Task: estimate the PBEsol result for K2HgSiSe4 [I-42m, no. 121].
Answer: hole mass (harmonic mean over directions) 1.024 m_e, shear modulus (Hill average) 11.23 GPa, Young's modulus (Hill average) 29.10 GPa, elastic constant C11 39.29 GPa and elastic constant C12 14.38 GPa

As measured, unstrained ZnS (phase not stated) has a hole mass of 0.57 m_e (average weighted mass).
Q: What does PBEsol give for 4H-zinc monosulfide (strained +1.8% in shear between [0001] and [1-100])?
A: The hole mass (harmonic mean over directions) is 0.422 m_e, the energy relative to the unstrained cell is 0.566 meV/atom and the shear stress is 0.527 GPa.

Task: estimate the PBEsol result for Pb3CdSnTe5 [R-3m] (R3m order with 14% unlike pairs) (remark: doubtful: the gap is so narrow that the bands may be inverted).
Answer: hole mass (harmonic mean over directions) 0.200 m_e

Task: estimate the PBEsol result for Mg4Zn3O7 [R-3m, no. 166] (at 2 GPa).
Answer: hole mass (harmonic mean over directions) 1.187 m_e

Task: estimate the mBJ result for MgZnMo2O8 [P2] (remark: doubtful: the differences between the cells may be largely numerical noise or rounding).
Answer: hole mass (harmonic mean over directions) 2.808 m_e

Q: What does PBEsol give for Rh4Sb4SeS3 [R3] (+3% biaxial strain in the (0001) plane, other dimensions held)?
A: The hole mass (harmonic mean over directions) is 0.390 m_e, the energy relative to the unstrained cell is 30.55 meV/atom and the mean in-plane stress, positive in tension is 8.369 GPa.

Task: estimate the revTPSS result for C8H18N2Te4 [C2/m, no. 12] (at 1 GPa).
Answer: hole mass (harmonic mean over directions) 3.675 m_e

Task: estimate the r²SCAN result for Sr2CuSb [Fm-3m, no. 225].
Answer: hole mass (harmonic mean over directions) 0.103 m_e, shear modulus (Hill average) 22.99 GPa, Young's modulus (Hill average) 57.15 GPa, elastic constant C11 77.53 GPa and elastic constant C12 16.85 GPa

Task: estimate the OFR2 result for lead tetragermanate [C2, no. 5] ([100] axis strained uniaxially by +2.4%) (remark: doubtful).
Answer: hole mass (harmonic mean over directions) 2.881 m_e

Q: What does rVV10 give for C2H6Mg [P21/c, no. 14]?
A: The hole mass (harmonic mean over directions) is 1.950 m_e.

Task: estimate the PBEsol result for Cu2HgAl2S5 [Cc] (remark: doubtful: the gap is so narrow that the bands may be inverted).
Answer: hole mass (harmonic mean over directions) 0.326 m_e

Q: What does r²SCAN give for YCuF6 [R-3, no. 148] (remark: doubtful)?
A: The hole mass (harmonic mean over directions) is 3.013 m_e.

Q: What does PBEsol+D3(BJ) give for diindium trioxide [C2/m, no. 12] (at 5 GPa)?
A: The hole mass (harmonic mean over directions) is 1.193 m_e.

Task: estimate the PBEsol result for Cd3MgZn2Se5Te [Cm, no. 8].
Answer: hole mass (harmonic mean over directions) 0.216 m_e

Task: estimate the r²SCAN result for La4Ti3O12 [R-3, no. 148] (strained +1.8% in shear between [11-20] and [1-100]) (remark: doubtful).
Answer: hole mass (harmonic mean over directions) 1.353 m_e

Task: estimate the mBJ result for SnGeSi4N8 [Pm] (remark: doubtful).
Answer: hole mass (harmonic mean over directions) 1.742 m_e

Task: estimate the GFN1-xTB (tight binding) result for ordered Ge0.75Si0.25C [P-6m2, no. 187] (remark: doubtful: it relaxed to a cell whose proportions differ from the given one's by over 8%).
Answer: hole mass (harmonic mean over directions) 2.124 m_e

Q: What does PBEsol give for BaSr3Hf4O12 [Amm2, no. 38] (remark: doubtful)?
A: The hole mass (harmonic mean over directions) is 1.998 m_e.

Q: What does LDA give for C5H6N4O [P21] (remark: doubtful)?
A: The hole mass (harmonic mean over directions) is 7.939 m_e.

Q: What does PBEsol give for cadmium carbodiimide [R-3m, no. 166] ((0001) in-plane biaxial strain of -2.4%, no out-of-plane cell relaxation) (remark: doubtful)?
A: The hole mass (harmonic mean over directions) is 0.774 m_e.

Q: What does PBEsol give for Ba3Mg4Zn2Sb6 [P31m, no. 157] ([11-20] axis strained uniaxially by -2.4%)?
A: The hole mass (harmonic mean over directions) is 0.182 m_e, the energy relative to the unstrained cell is 3.421 meV/atom and the uniaxial stress, positive in tension is -1.470 GPa.

Q: What does LDA give for C2N2Se3 [Pnma]?
A: The hole mass (harmonic mean over directions) is 0.879 m_e.

Task: estimate the r²SCAN result for BaHf4O9 [Pmmn, no. 59] (remark: doubtful).
Answer: hole mass (harmonic mean over directions) 9.156 m_e

Task: estimate the LDA result for TaNbO5 [Pm, no. 6] (remark: doubtful).
Answer: hole mass (harmonic mean over directions) 2.014 m_e